Simulation summary

DFT (r2SCAN) gives an ultrathin sheet of AlTe (aluminum monotelluride) an ionization potential of 5.00 eV.
hybrid DFT (HSE06) predicts that an ultrathin sheet of O4Sn3Zn (fixed CdSn3O4 cell) (remark: doubtful) has an ionization potential of 5.73 eV.
hybrid DFT (HSE06) predicts that an ultrathin sheet of MoSSe (remark: doubtful) has an ionization potential of 6.42 eV.
r2SCAN+SOC predicts that an ultrathin sheet of NbReS4 has an ionization potential of 5.88 eV.
r2SCAN+rVV10 gives a sheet of GeBiSbTe4 (remark: doubtful) an ionization potential of 5.40 eV.
MS2 gives a sheet of SnGeSe2 an ionization potential of 4.82 eV.
DFT (PBE) gives a sheet of MoSe2 (+1% uniaxial strain in its plane, at right angles to a shortest lattice vector) an ionization potential of 5.34 eV.
HSE06@PBE predicts that an ultrathin sheet of HfSSe (ε_biax = -0.5% in plane) has an ionization potential of 6.07 eV.
DFT (PBE) gives an ultrathin sheet of HfPtSSe3 (ε_biax = +2% in plane) (remark: doubtful) an ionization potential of 5.55 eV.
DFT-LDA predicts that an ultrathin sheet of GaInTe2 (remark: doubtful) has an ionization potential of 5.39 eV.
DFT-LDA predicts that an ultrathin sheet of GeS4Sb2 (remark: doubtful) has an ionization potential of 6.03 eV.
DFT (PBE) predicts that an ultrathin sheet of MoS2SeTeW (remark: doubtful) has an ionization potential of 5.78 eV.
DFT (r2SCAN) predicts that an ultrathin sheet of SeTeW (ε_biax = -1.2% in plane) has an ionization potential of 4.94 eV.
DFT (PBEsol) gives an ultrathin sheet of BiSbTe3 an ionization potential of 5.16 eV.
hybrid DFT (HSE06) gives an ultrathin sheet of TiBr2 (titanium dibromide) (uniaxially strained by +2.4% along a shortest lattice vector) an ionization potential of 4.86 eV.
DFT (PBEsol) predicts that an ultrathin sheet of CdI2 (cadmium iodide) has an ionization potential of 6.29 eV.
DFT (r2SCAN) predicts that an ultrathin sheet of GaInS2 (remark: doubtful) has an ionization potential of 6.43 eV.
WC predicts that an ultrathin sheet of InI3 (indium(III) iodide) has an ionization potential of 6.28 eV.
HSE03 gives an ultrathin sheet of ClHfIP2Zr an ionization potential of 5.90 eV.
DFT (PBEsol) predicts that an ultrathin sheet of In2SeTe (remark: doubtful) has an ionization potential of 5.31 eV.
HSE06@PBE predicts that an ultrathin sheet of InTe (indium monotelluride) has an ionization potential of 5.78 eV.
DFT (r2SCAN) predicts that an ultrathin sheet of GeSeSnTe (remark: doubtful) has an ionization potential of 4.53 eV.
PBEsol+SOC predicts that an ultrathin sheet of HfS4Sn has an ionization potential of 6.45 eV.
PBE+D3(BJ) predicts that an ultrathin sheet of MgO4Sn3 (ε_biax = -0.75% in plane) (remark: doubtful) has an ionization potential of 4.73 eV.
DFT (PBEsol) gives an ultrathin sheet of TiNBr (titanium nitride bromide) an ionization potential of 6.31 eV.
DFT (r2SCAN) predicts that a sheet of In4TeSeS2 (remark: doubtful) has an ionization potential of 5.92 eV.
PBE0@PBE predicts that an ultrathin sheet of BiSbSe3 (ε_biax = +4.8% in plane) has an ionization potential of 6.29 eV.
DFT (PBE) predicts that an ultrathin sheet of InSe (indium monoselenide) has an ionization potential of 5.95 eV.
revTPSS predicts that an ultrathin sheet of InS3Sb (fixed BiSbS3 cell) has an ionization potential of 6.11 eV.
r2SCAN+rVV10 predicts that an ultrathin sheet of Mo2S3Se (remark: doubtful) has an ionization potential of 5.76 eV.
MS2 predicts that a sheet of MoTe2 (-1% biaxial strain in its plane) has an ionization potential of 4.96 eV.
DFT-LDA predicts that an ultrathin sheet of ZrS2 (zirconium disulfide) (fixed SnS2 cell) has an ionization potential of 6.51 eV.